Relaxed structures from a DFT study of these cases:
- the reaction Hf(tfac)3* + Cl* + Htfac(g) → Hf(tfac)4* + HCl(g) (tfac = trifluoroacetylacetonate) at a top Hf atom (originally bonded to 4 O and 3 Cl) on chlorinated monoclinic HfO2(-111), with 9.2 Cl per nm²
- the reaction Hf(tfac)4* → Hf vacancy + Hf(tfac)4(g) (tfac = trifluoroacetylacetonate) at a top Hf atom (originally bonded to 4 O and 3 Cl) on chlorinated monoclinic HfO2(-111), with 9.2 Cl per nm²
- the reaction Hf* + 4 Cl* → Hf vacancy + HfCl4(g) at a top Hf atom (originally bonded to 4 O and 3 Cl) on chlorinated monoclinic HfO2(-111), with 9.2 Cl per nm²
- the reaction Hf* + 4 Cl* + 4 Htfac(g) → Hf vacancy + Hf(tfac)4(g) + 4 HCl(g) (tfac = trifluoroacetylacetonate) at a top Hf atom (originally bonded to 4 O and 3 Cl) on chlorinated monoclinic HfO2(-111), with 9.2 Cl per nm²
- a top Hf atom (originally bonded to 4 O and 3 Cl) carrying 3 tfac (the surface has 3 Cl fewer; tfac = trifluoroacetylacetonate) on chlorinated monoclinic HfO2(-111), with 9.2 Cl per nm²
- a top Hf atom (originally bonded to 4 O and 3 Cl) carrying 4 tfac (the surface has 4 Cl fewer; tfac = trifluoroacetylacetonate) on chlorinated monoclinic HfO2(-111), with 9.2 Cl per nm²

They can include metastable forms and reference structures, such as a clean host or a free molecule. Learned potentials proposed many of the starting structures, and made any amorphous part.

A slab (C20Cl20F12H16Hf36O68), relaxed in r2SCAN+rVV10 with the first 42 atoms held:
172
Lattice="11.8704 0 0 -4.9449 11.0328 0 0 0 30" pbc="T T F"
Cl 4.511 2.11 6
Cl -1.092 5.788 6.001
Cl 5.171 9.465 6
Cl -0.351 2.509 6.469
Cl 5.913 6.187 6.468
Cl 0.31 9.863 6.469
Cl 7.944 3.608 6.684
Cl 2.34 7.286 6.684
Cl -3.265 10.963 6.684
Cl 7.888 0.628 6.99
Cl 2.283 4.305 6.99
Cl -3.322 7.982 6.99
O 10.39 0.469 8.192
Hf 9.594 2.335 8.177
O 4.785 4.146 8.191
Hf 3.989 6.012 8.177
O -0.821 7.824 8.192
Hf -1.616 9.69 8.177
Hf 3.752 2.41 8.281
Hf -1.853 6.087 8.281
Hf 4.413 9.765 8.281
O 4.139 0.48 8.472
O -1.466 4.158 8.473
O 4.799 7.835 8.473
Hf 6.124 0.074 8.667
Hf 0.519 3.752 8.666
Hf 6.784 7.429 8.666
O 1.78 2.051 8.759
O 8.045 5.729 8.76
O 2.44 9.406 8.759
Hf 0.452 0.42 8.874
Hf 6.717 4.098 8.874
Hf 1.112 7.775 8.874
O 5.896 2.092 9.122
O 0.29 5.77 9.121
O 6.556 9.447 9.121
O -0.585 2.196 9.509
O 5.681 5.873 9.509
O 0.076 9.551 9.509
O 8.383 2.891 9.671
O 2.777 6.569 9.671
O -2.828 10.246 9.671
O 3.738 2.906 10.368
O -1.813 6.583 10.362
O 4.442 10.228 10.378
O 6.608 0.19 10.719
O 0.981 3.862 10.745
O 7.291 7.549 10.75
O 0.207 0.291 10.983
O 6.506 3.959 10.974
O 0.899 7.653 10.976
Hf 5.416 2.024 11.232
Hf -0.14 5.72 11.261
Hf 6.122 9.359 11.306
O 4.192 0.431 11.5
O -1.406 4.097 11.573
O 4.929 7.715 11.619
Hf 0.392 9.665 11.628
Hf -0.308 2.304 11.654
Hf 8.509 3.5 11.711
Hf 5.983 5.896 11.692
Hf 2.939 7.165 11.713
Hf -2.701 10.848 11.676
O 4.018 5.349 11.77
O -1.544 9.087 11.79
Hf 8.412 0.049 11.896
O 9.632 1.707 11.883
Hf 2.757 3.773 11.921
Hf -2.78 7.474 11.884
O 1.699 1.824 12.308
O 8.156 5.535 12.256
O 2.434 9.188 12.251
O 7.168 1.913 12.452
O 1.617 5.61 12.496
O -3.951 9.319 12.511
O -0.969 6.681 12.844
O 4.488 2.913 12.851
O 5.14 10.209 12.881
O 6.045 5.292 13.628
O 0.478 10.141 13.641
O -0.29 2.687 13.772
O 3.176 7.28 13.783
O -2.367 10.986 13.814
O 8.485 3.529 13.898
O -3.167 7.346 13.928
O 2.341 3.704 14.008
O 3.035 11.027 13.964
Hf 1.431 1.642 14.441
Hf 7.864 5.511 14.405
Hf 2.207 9.03 14.412
Hf 7.495 1.85 14.491
Hf 2.19 5.737 14.603
O -4.759 11.024 14.617
Hf -3.512 9.329 14.665
Hf 4.355 3.349 14.809
O -1.943 5.158 14.85
Hf -1.069 7.02 14.831
O 0.907 7.471 14.797
O -1.495 8.957 14.939
Hf 5.024 10.588 14.948
O 5.618 1.545 14.985
Cl 6.183 8.136 15.039
Hf -0.704 10.959 15.099
O 9.368 1.529 15.351
O 3.238 1.796 15.443
Hf 10.385 3.291 15.351
O 3.733 5.083 15.581
O 3.683 9.318 15.641
Cl 6.633 3.931 16.192
Cl 0.436 5.352 16.436
Cl 0.451 2.259 16.66
Cl -3.112 7.004 16.685
Cl 0.916 9.976 16.705
Cl -2.722 10.482 16.878
O 5.772 10.538 16.936
Cl 9.55 3.601 17.614
H 3.906 4.575 17.822
C 5.264 10.071 17.998
H 8.899 0.691 18.135
H 6.858 8.656 18.215
H 3.181 10.125 18.238
H 2.771 3.298 18.312
C 4.047 10.719 18.547
C 3.653 3.875 18.614
C 5.892 8.955 18.605
H 4.46 3.157 18.779
H -1.127 5.515 19.061
F 6.154 5.973 19.183
H -2.34 6.77 19.394
F 4.019 0.307 19.468
F 6.15 0.678 19.536
C 5.3 8.168 19.559
H -1.507 9.009 19.619
H 4.036 10.735 19.635
O 3.204 5.864 19.808
C -1.44 6.291 19.762
C 3.343 4.607 19.872
C -0.535 8.636 19.907
C -0.33 7.245 19.988
O 4.123 8.304 20.029
C 5.153 0.001 20.112
C 6.116 6.973 20.078
C 0.491 9.527 20.148
O 0.807 6.737 20.261
F 7.383 7.323 20.346
O 1.692 9.251 20.459
H -1.655 5.784 20.708
H 3.362 2.82 21.08
C 3.22 3.89 21.084
Hf 2.588 7.43 21.119
F 5.586 6.484 21.213
F 5.032 0.457 21.377
C 2.965 4.539 22.265
O 2.775 5.79 22.434
O 3.739 8.35 22.637
O 1.106 7.827 22.657
F 3.085 2.442 23.406
C 2.891 3.755 23.575
C 1.156 8.087 23.892
C 3.537 8.556 23.876
F 1.687 3.924 24.146
H -0.915 8.514 24.076
F 5.25 10.162 24.082
F 3.815 4.202 24.437
F 5.77 8.096 24.475
C -0.131 8.013 24.645
C 2.351 8.432 24.561
C 4.801 9.013 24.608
H -0.417 6.961 24.728
H -0.057 8.439 25.643
H 2.325 8.649 25.617
F 4.6 9.211 25.918

A slab (C20Cl20F12H16Hf36O68), relaxed in r2SCAN+rVV10 with the first 42 atoms held:
172
Lattice="11.8704 0 0 -4.9449 11.0328 0 0 0 30" pbc="T T F"
Cl 4.511 2.11 6
Cl -1.092 5.788 6.001
Cl 5.171 9.465 6
Cl -0.351 2.509 6.469
Cl 5.913 6.187 6.468
Cl 0.31 9.863 6.469
Cl 7.944 3.608 6.684
Cl 2.34 7.286 6.684
Cl -3.265 10.963 6.684
Cl 7.888 0.628 6.99
Cl 2.283 4.305 6.99
Cl -3.322 7.982 6.99
O 10.39 0.469 8.192
Hf 9.594 2.335 8.177
O 4.785 4.146 8.191
Hf 3.989 6.012 8.177
O -0.821 7.824 8.192
Hf -1.616 9.69 8.177
Hf 3.752 2.41 8.281
Hf -1.853 6.087 8.281
Hf 4.413 9.765 8.281
O 4.139 0.48 8.472
O -1.466 4.158 8.473
O 4.799 7.835 8.473
Hf 6.124 0.074 8.667
Hf 0.519 3.752 8.666
Hf 6.784 7.429 8.666
O 1.78 2.051 8.759
O 8.045 5.729 8.76
O 2.44 9.406 8.759
Hf 0.452 0.42 8.874
Hf 6.717 4.098 8.874
Hf 1.112 7.775 8.874
O 5.896 2.092 9.122
O 0.29 5.77 9.121
O 6.556 9.447 9.121
O -0.585 2.196 9.509
O 5.681 5.873 9.509
O 0.076 9.551 9.509
O 8.383 2.891 9.671
O 2.777 6.569 9.671
O -2.828 10.246 9.671
O 3.737 2.905 10.368
O -1.814 6.584 10.362
O 4.443 10.228 10.383
O 6.609 0.189 10.719
O 0.982 3.862 10.744
O 7.291 7.551 10.752
O 0.208 0.29 10.984
O 6.507 3.958 10.975
O 0.899 7.653 10.975
Hf 5.417 2.024 11.231
Hf -0.139 5.721 11.262
Hf 6.12 9.36 11.313
O 4.19 0.433 11.499
O -1.405 4.097 11.573
O 4.929 7.715 11.622
Hf 0.392 9.665 11.622
Hf -0.307 2.305 11.655
Hf 8.512 3.498 11.708
Hf 5.984 5.898 11.691
Hf 2.939 7.162 11.714
Hf -2.702 10.849 11.675
O 4.019 5.348 11.767
O -1.546 9.09 11.789
Hf 8.414 0.048 11.904
O 9.633 1.705 11.88
Hf 2.756 3.775 11.921
Hf -2.778 7.474 11.885
O 2.436 9.186 12.249
O 1.699 1.825 12.311
O 8.16 5.535 12.255
O 7.17 1.908 12.452
O 1.616 5.609 12.497
O -3.954 9.319 12.519
O 4.49 2.918 12.848
O -0.969 6.687 12.842
O 5.143 10.208 12.896
O 6.048 5.306 13.629
O 0.478 10.147 13.629
O -0.291 2.679 13.774
O 3.175 7.274 13.781
O -2.378 10.984 13.812
O 8.49 3.526 13.889
O -3.166 7.346 13.934
O 2.342 3.708 14.008
O 3.038 11.026 13.973
Hf 1.424 1.64 14.444
Hf 7.874 5.506 14.396
Hf 2.206 9.027 14.403
Hf 7.498 1.852 14.492
Hf 2.195 5.735 14.613
Hf -3.505 9.328 14.666
O -4.763 11.015 14.657
Hf 4.356 3.35 14.804
O -1.931 5.155 14.831
Hf -1.065 7.019 14.834
O 0.909 7.476 14.802
O -1.486 8.963 14.942
O 5.616 1.555 14.977
Hf 5.021 10.584 14.974
Cl 6.204 8.139 15.092
Hf -0.703 10.966 15.082
O 9.368 1.531 15.361
O 3.236 1.794 15.427
Hf 10.387 3.293 15.362
O 3.736 5.077 15.593
O 3.684 9.291 15.629
Cl 6.657 3.924 16.172
Cl 0.441 5.358 16.443
Cl 0.45 2.26 16.667
Cl -3.042 7.004 16.705
Cl 0.947 10.028 16.678
Cl -2.7 10.496 16.889
O 5.648 10.525 17.019
Cl 9.568 3.655 17.611
H 3.975 3.77 17.581
C 5.145 9.88 17.988
H 6.856 8.61 18.148
H 8.567 0.304 18.208
H 2.946 2.484 18.243
H -0.969 8.453 18.237
H 3.077 9.639 18.286
H 4.697 2.343 18.422
C 3.869 3.054 18.396
C 5.838 8.751 18.491
C 3.861 10.341 18.578
F 6.25 5.657 18.729
C 5.286 7.766 19.27
C -0.756 8.592 19.301
H -0.191 9.515 19.414
O 3.509 5.06 19.565
O 4.066 7.658 19.641
C 3.757 3.821 19.666
C 6.228 6.615 19.667
H 3.904 10.33 19.668
C 0.02 7.428 19.804
H -1.724 8.659 19.799
F 7.487 7.031 19.854
O 1.294 7.561 19.905
H -1.725 6.197 19.983
C -0.656 6.244 20.127
F -0.324 2.817 20.252
C 0.021 5.131 20.589
F 9.803 3.98 20.82
O 1.266 5.023 20.78
F 5.822 6.044 20.819
H 4.154 2.12 20.921
C 3.914 3.171 20.908
Hf 2.812 6.533 20.899
C -0.747 3.862 20.973
C 3.802 3.852 22.099
O 3.981 7.733 22.213
F -0.51 3.583 22.27
O 3.524 5.083 22.263
O 1.476 6.965 22.539
F 4.322 1.826 23.262
C 4.035 3.125 23.423
C 3.937 7.89 23.474
F 5.484 9.669 23.496
F 6.265 7.663 23.741
C 1.641 7.205 23.771
C 5.236 8.468 24.038
F 5.05 3.691 24.091
F 2.94 3.211 24.195
H -0.374 7.649 24.245
C 2.875 7.624 24.308
H 0.117 6.005 24.604
C 0.443 7.047 24.647
H 2.966 7.811 25.365
F 5.201 8.616 25.37
H 0.638 7.328 25.678

A slab (C20Cl20F12H16Hf36O68), relaxed in r2SCAN+rVV10 with the first 42 atoms held:
172
Lattice="11.8704 0 0 -4.9449 11.0328 0 0 0 30" pbc="T T F"
Cl 4.511 2.11 6
Cl -1.092 5.788 6.001
Cl 5.171 9.465 6
Cl -0.351 2.509 6.469
Cl 5.913 6.187 6.468
Cl 0.31 9.863 6.469
Cl 7.944 3.608 6.684
Cl 2.34 7.286 6.684
Cl -3.265 10.963 6.684
Cl 7.888 0.628 6.99
Cl 2.283 4.305 6.99
Cl -3.322 7.982 6.99
O 10.39 0.469 8.192
Hf 9.594 2.335 8.177
O 4.785 4.146 8.191
Hf 3.989 6.012 8.177
O -0.821 7.824 8.192
Hf -1.616 9.69 8.177
Hf 3.752 2.41 8.281
Hf -1.853 6.087 8.281
Hf 4.413 9.765 8.281
O 4.139 0.48 8.472
O -1.466 4.158 8.473
O 4.799 7.835 8.473
Hf 6.124 0.074 8.667
Hf 0.519 3.752 8.666
Hf 6.784 7.429 8.666
O 1.78 2.051 8.759
O 8.045 5.729 8.76
O 2.44 9.406 8.759
Hf 0.452 0.42 8.874
Hf 6.717 4.098 8.874
Hf 1.112 7.775 8.874
O 5.896 2.092 9.122
O 0.29 5.77 9.121
O 6.556 9.447 9.121
O -0.585 2.196 9.509
O 5.681 5.873 9.509
O 0.076 9.551 9.509
O 8.383 2.891 9.671
O 2.777 6.569 9.671
O -2.828 10.246 9.671
O 3.737 2.903 10.375
O -1.809 6.578 10.363
O 4.441 10.231 10.375
O 6.602 0.188 10.717
O 0.987 3.862 10.746
O 7.293 7.553 10.746
O 0.205 0.288 10.981
O 6.505 3.958 10.981
O 0.901 7.651 10.975
Hf 5.415 2.028 11.239
Hf -0.136 5.718 11.262
Hf 6.127 9.357 11.288
O 4.194 0.432 11.519
O -1.399 4.093 11.58
O 4.93 7.723 11.613
Hf 0.388 9.657 11.631
Hf -0.305 2.303 11.655
Hf 8.511 3.495 11.714
Hf 5.993 5.908 11.695
Hf 2.942 7.167 11.718
Hf -2.702 10.847 11.678
O 4.023 5.353 11.775
O -1.553 9.088 11.787
Hf 8.392 0.054 11.88
O 9.634 1.697 11.879
Hf 2.762 3.775 11.93
Hf -2.78 7.468 11.881
O 8.176 5.52 12.24
O 1.704 1.815 12.31
O 2.43 9.188 12.253
O 7.168 1.903 12.455
O 1.622 5.606 12.504
O -3.968 9.321 12.514
O -0.95 6.713 12.841
O 4.504 2.94 12.862
O 5.135 10.199 12.875
O 6.066 5.449 13.644
O 0.466 10.102 13.648
O -0.292 2.652 13.765
O 3.17 7.289 13.787
O -2.382 10.968 13.822
O 8.459 3.512 13.904
O -3.189 7.349 13.916
O 3.033 11.02 13.945
O 2.333 3.68 14.015
Hf 1.419 1.624 14.449
Hf 7.883 5.502 14.416
Hf 2.205 9.026 14.436
Hf 7.49 1.837 14.509
Hf 2.208 5.725 14.611
O -1.906 5.133 14.75
Hf -3.502 9.314 14.661
O -4.778 11.005 14.669
Hf 4.324 3.304 14.834
Hf -1.049 6.994 14.831
O 5.595 1.523 14.936
O 0.926 7.458 14.876
Hf 5.011 10.58 14.868
O -1.491 8.931 14.972
Hf -0.701 10.932 15.113
Cl 6.206 8.245 15.249
O 9.383 1.5 15.349
Hf 10.395 3.288 15.352
O 3.217 1.757 15.465
O 3.74 5.057 15.583
O 3.704 9.342 15.638
Cl 6.604 3.895 16.165
Cl 0.422 5.209 16.34
Cl 8.733 6.865 16.623
Cl 0.413 2.185 16.669
Cl 1.002 10.088 16.687
Cl -2.739 10.436 16.901
F 5.705 10.649 17.145
H -0.121 7.674 17.491
H 3.059 3.643 17.635
Cl 9.547 3.654 17.578
F 8.743 0.068 18.121
C 5.003 10.642 18.377
C -0.579 7.756 18.477
H -1.389 8.481 18.454
H 2.484 2.358 18.73
C 3.064 3.275 18.665
H -0.985 6.774 18.74
H 7.128 9.096 18.727
H 4.104 3.082 18.94
C 5.016 9.231 18.984
F 10.603 0.482 19.133
C 6.239 8.606 19.1
H 7.686 5.732 19.203
O 1.617 7.576 19.298
O 3.88 8.824 19.361
C 2.545 4.366 19.547
O 3.194 5.452 19.511
H 8.489 7.277 19.537
C 0.485 8.105 19.465
C 6.333 7.31 19.661
C 7.657 6.636 19.817
O 5.324 6.677 20.066
H 0.86 3.238 20.255
C 1.406 4.164 20.341
C 0.154 8.967 20.532
H -0.821 9.429 20.547
Hf 3.289 7.219 20.694
H 7.763 6.316 20.856
C 0.952 5.137 21.22
F -1.325 5.718 21.313
O 1.488 6.239 21.508
C 1.05 9.251 21.538
O 2.21 8.767 21.696
F -0.845 3.667 21.834
C -0.401 4.927 21.913
O 4.661 8.358 21.962
O 3.904 5.793 22.166
F 5.374 3.463 22.41
F 6.436 0.307 22.535
H 6.768 9.776 22.45
F -0.584 10.716 22.497
C 0.679 10.275 22.615
C 5.567 8.058 22.787
C 4.932 5.719 22.904
F -0.355 5.273 23.199
C 5.793 6.741 23.244
C 6.41 9.185 23.295
C 5.173 4.304 23.438
F 0.814 9.745 23.837
H 6.607 6.544 23.924
H 7.248 8.843 23.896
H 5.781 9.845 23.897
F 4.107 3.867 24.12
F 6.24 4.227 24.244

A slab (C20Cl20F12H16Hf36O68), relaxed in r2SCAN+rVV10 with the first 42 atoms held:
172
Lattice="11.8704 0 0 -4.9449 11.0328 0 0 0 30" pbc="T T F"
Cl 4.511 2.11 6
Cl -1.092 5.788 6.001
Cl 5.171 9.465 6
Cl -0.351 2.509 6.469
Cl 5.913 6.187 6.468
Cl 0.31 9.863 6.469
Cl 7.944 3.608 6.684
Cl 2.34 7.286 6.684
Cl -3.265 10.963 6.684
Cl 7.888 0.628 6.99
Cl 2.283 4.305 6.99
Cl -3.322 7.982 6.99
O 10.39 0.469 8.192
Hf 9.594 2.335 8.177
O 4.785 4.146 8.191
Hf 3.989 6.012 8.177
O -0.821 7.824 8.192
Hf -1.616 9.69 8.177
Hf 3.752 2.41 8.281
Hf -1.853 6.087 8.281
Hf 4.413 9.765 8.281
O 4.139 0.48 8.472
O -1.466 4.158 8.473
O 4.799 7.835 8.473
Hf 6.124 0.074 8.667
Hf 0.519 3.752 8.666
Hf 6.784 7.429 8.666
O 1.78 2.051 8.759
O 8.045 5.729 8.76
O 2.44 9.406 8.759
Hf 0.452 0.42 8.874
Hf 6.717 4.098 8.874
Hf 1.112 7.775 8.874
O 5.896 2.092 9.122
O 0.29 5.77 9.121
O 6.556 9.447 9.121
O -0.585 2.196 9.509
O 5.681 5.873 9.509
O 0.076 9.551 9.509
O 8.383 2.891 9.671
O 2.777 6.569 9.671
O -2.828 10.246 9.671
O 3.738 2.905 10.377
O -1.811 6.584 10.362
O 4.442 10.23 10.379
O 6.606 0.193 10.719
O 0.986 3.861 10.745
O 7.292 7.55 10.75
O 0.207 0.289 10.983
O 6.506 3.958 10.977
O 0.899 7.652 10.976
Hf 5.414 2.028 11.239
Hf -0.138 5.719 11.261
Hf 6.121 9.36 11.305
O 4.191 0.434 11.507
O -1.403 4.094 11.57
O 4.927 7.719 11.612
Hf 0.39 9.665 11.627
Hf -0.306 2.303 11.652
Hf 8.513 3.496 11.709
Hf 5.987 5.904 11.687
Hf 2.94 7.166 11.71
Hf -2.701 10.846 11.677
O 4.02 5.35 11.769
O -1.546 9.087 11.789
Hf 8.408 0.048 11.898
O 9.633 1.702 11.878
Hf 2.761 3.773 11.933
Hf -2.777 7.469 11.885
O 8.174 5.528 12.245
O 2.43 9.191 12.245
O 1.701 1.821 12.309
O 7.166 1.907 12.456
O 1.62 5.604 12.496
O -3.956 9.315 12.513
O -0.965 6.684 12.844
O 4.496 2.925 12.874
O 5.137 10.201 12.889
O 6.063 5.365 13.621
O 0.473 10.135 13.643
O -0.298 2.671 13.766
O 3.164 7.289 13.771
O -2.374 10.977 13.814
O 8.482 3.521 13.894
O -3.168 7.342 13.935
O 2.322 3.691 14.023
O 3.029 11.021 13.966
Hf 1.421 1.631 14.44
Hf 7.875 5.503 14.395
Hf 2.202 9.027 14.409
Hf 7.487 1.845 14.495
Hf 2.187 5.737 14.597
O -4.768 11.015 14.631
Hf -3.509 9.326 14.658
Hf 4.327 3.334 14.84
O -1.921 5.143 14.829
Hf -1.064 7.013 14.836
O 0.908 7.473 14.813
O -1.495 8.951 14.941
Hf 5.019 10.58 14.948
O 5.611 1.535 14.998
Cl 6.202 8.144 15.104
Hf -0.708 10.948 15.106
O 9.369 1.515 15.34
Hf 10.387 3.279 15.347
O 3.22 1.768 15.445
O 3.762 5.121 15.516
O 3.679 9.309 15.641
Cl 6.628 3.938 16.156
Cl 0.441 5.343 16.443
Cl 0.439 2.251 16.661
Cl -3.047 6.962 16.707
Cl 0.908 9.985 16.728
Cl -2.729 10.459 16.888
O 5.736 10.515 16.984
Cl 9.495 3.554 17.595
F 3.754 3.654 17.7
C 5.297 9.901 17.991
H 7.084 8.718 18.158
H 3.227 9.693 18.192
H 8.752 0.331 18.307
C 6.065 8.813 18.512
C 4.016 10.334 18.598
F 5.085 2.311 18.754
C 3.931 2.987 18.843
F 6.447 5.66 18.901
F 2.938 2.097 18.966
H -1.691 6.078 18.991
C 5.565 7.828 19.31
H -0.584 4.741 19.399
C -0.987 5.695 19.729
C 6.499 6.697 19.746
O 4.342 7.683 19.688
H 4.003 10.213 19.679
O 3.57 5.126 19.809
H -1.135 8.396 19.777
F 7.773 7.084 19.854
F -0.667 10.745 19.918
F 6.392 0.176 20.01
C 3.926 3.942 20.047
C 0.106 6.656 20.004
C -0.147 8.038 20.03
O 1.263 6.17 20.239
C 0.845 8.94 20.358
C 0.49 10.422 20.498
O 2.056 8.689 20.64
H -1.549 5.53 20.655
F 6.117 6.233 20.963
Hf 3.069 6.82 21.034
H 4.613 2.389 21.342
C 4.275 3.413 21.281
F 0.37 10.715 21.823
O 4.198 8.103 22.318
C 4.193 4.192 22.435
O 3.748 5.391 22.441
O 1.71 7.053 22.714
F 5.314 10.576 22.813
C 3.87 8.786 23.332
H 4.973 2.62 23.682
C 1.638 7.867 23.676
C 4.629 3.648 23.755
C 4.989 9.724 23.794
H -0.394 8.397 23.862
C 2.674 8.76 24.02
H 5.432 4.278 24.145
F 6.088 9.019 24.107
H 3.8 3.714 24.463
C 0.361 7.871 24.455
H 0.008 6.849 24.589
H 2.541 9.419 24.864
F 4.652 10.45 24.872
H 0.459 8.373 25.415

A slab (C20Cl20F12H16Hf36O68), relaxed in r2SCAN+rVV10 with the first 42 atoms held:
172
Lattice="11.8704 0 0 -4.9449 11.0328 0 0 0 30" pbc="T T F"
Cl 4.511 2.11 6
Cl -1.092 5.788 6.001
Cl 5.171 9.465 6
Cl -0.351 2.509 6.469
Cl 5.913 6.187 6.468
Cl 0.31 9.863 6.469
Cl 7.944 3.608 6.684
Cl 2.34 7.286 6.684
Cl -3.265 10.963 6.684
Cl 7.888 0.628 6.99
Cl 2.283 4.305 6.99
Cl -3.322 7.982 6.99
O 10.39 0.469 8.192
Hf 9.594 2.335 8.177
O 4.785 4.146 8.191
Hf 3.989 6.012 8.177
O -0.821 7.824 8.192
Hf -1.616 9.69 8.177
Hf 3.752 2.41 8.281
Hf -1.853 6.087 8.281
Hf 4.413 9.765 8.281
O 4.139 0.48 8.472
O -1.466 4.158 8.473
O 4.799 7.835 8.473
Hf 6.124 0.074 8.667
Hf 0.519 3.752 8.666
Hf 6.784 7.429 8.666
O 1.78 2.051 8.759
O 8.045 5.729 8.76
O 2.44 9.406 8.759
Hf 0.452 0.42 8.874
Hf 6.717 4.098 8.874
Hf 1.112 7.775 8.874
O 5.896 2.092 9.122
O 0.29 5.77 9.121
O 6.556 9.447 9.121
O -0.585 2.196 9.509
O 5.681 5.873 9.509
O 0.076 9.551 9.509
O 8.383 2.891 9.671
O 2.777 6.569 9.671
O -2.828 10.246 9.671
O 3.77 2.919 10.365
O -1.875 6.586 10.416
O 4.446 10.287 10.378
O 6.619 0.201 10.737
O 0.998 3.853 10.727
O 7.289 7.55 10.75
O 0.232 0.274 10.995
O 6.491 3.981 10.968
O 0.878 7.646 10.992
Hf 5.465 2.007 11.232
Hf -0.177 5.702 11.248
Hf 6.113 9.369 11.265
O 4.843 7.759 11.381
O 4.205 0.4 11.482
O -1.414 4.096 11.513
Hf -0.285 2.292 11.631
Hf 5.975 5.972 11.574
Hf 8.506 3.516 11.733
Hf 2.915 7.195 11.713
Hf 0.386 9.652 11.657
Hf -2.678 10.808 11.7
O -1.553 9.028 11.837
Hf 8.388 0.099 11.934
O 9.661 1.705 11.858
Hf 2.786 3.761 11.919
O 4.066 5.36 11.872
Hf -2.827 7.421 12.023
O 1.777 1.811 12.295
O 2.445 9.208 12.26
O 7.933 5.529 12.394
O 7.225 1.986 12.478
O 1.58 5.57 12.453
O -3.959 9.263 12.567
O 4.505 2.825 12.817
O -1.075 6.573 12.9
O 5.154 10.166 12.863
O -0.172 2.746 13.641
O 0.477 10.062 13.67
O 3.031 7.242 13.752
O -2.281 10.942 13.822
O 8.868 3.601 13.859
O 7.992 0.061 14
O 2.53 3.733 14.027
Cl 5.815 6.839 13.953
O -3.184 7.35 14.19
Hf 1.518 1.681 14.409
O 0.273 0.09 14.531
Hf 1.922 5.697 14.527
Hf 2.253 9.032 14.467
Hf 7.652 2.002 14.639
O 6.45 3.861 14.578
Hf 7.793 5.401 14.684
Hf -3.409 9.379 14.705
Hf 4.548 3.17 14.76
Hf 5.13 10.626 14.808
Hf -1.057 6.897 14.895
O 0.097 5.06 14.965
O 0.926 7.466 15.024
O 5.728 1.464 15.071
O 9.722 1.518 15.124
Hf -1.326 3.502 15.142
O -1.46 8.897 15.124
Hf -0.623 10.896 15.185
O 3.314 1.716 15.403
O -2.246 5.333 15.523
O 3.865 9.272 15.515
Cl 3.689 5.122 16.253
Cl 6.592 9.063 16.32
Cl 0.485 2.563 16.627
Cl 1.114 9.984 16.73
Cl 8.273 2.945 16.919
Cl 6.981 5.973 16.87
Cl -2.536 10.609 16.961
F -0.725 6.911 17.269
H 4.357 2.076 17.571
H 4.633 7.499 17.583
H 2.966 8.031 17.86
H 5.505 3.318 18.117
F -2.066 5.508 18.297
C 3.921 7.836 18.341
C 4.995 2.393 18.402
C -1.408 6.633 18.489
H 5.735 1.622 18.601
F -2.262 7.629 18.641
H 10.489 1.318 18.713
H 4.325 8.759 18.761
H 0.221 0.597 18.901
C 11.234 0.989 19.446
O 3.208 3.553 19.386
O 2.712 6.101 19.377
C 3.771 6.785 19.389
O 0.255 5.379 19.504
C 4.094 2.664 19.566
C -0.354 6.49 19.582
O 0.734 2.87 19.864
H 10.78 0.212 20.06
H 5.718 7.182 20.217
C -0.229 2.17 20.277
C 4.814 6.603 20.327
H -0.845 8.375 20.413
C -0.2 7.512 20.484
Hf 1.854 4.57 20.703
H 5.039 1.208 20.823
C 4.241 1.932 20.752
C 4.705 5.723 21.38
C -0.962 2.453 21.452
C 0.756 7.461 21.537
H 10.079 1.815 21.716
O 3.714 4.99 21.683
O 1.554 6.507 21.7
C 3.356 2.052 21.815
O 2.383 2.84 21.931
H 0.871 9.549 21.979
O 0.263 4.379 22.112
F 6.916 6.358 22.054
C -0.673 3.533 22.254
F 6.34 4.28 22.272
C 5.887 5.545 22.339
C 0.805 8.596 22.506
F -2.072 10.935 22.667
C 3.51 1.056 22.976
H -0.126 8.624 23.079
F 4.799 0.745 23.201
H 1.645 8.481 23.186
F -2.15 5.037 23.297
C -1.563 3.839 23.462
F 9.337 2.931 23.637
F 5.514 5.78 23.601
F 2.99 1.521 24.103
F -0.838 3.889 24.585
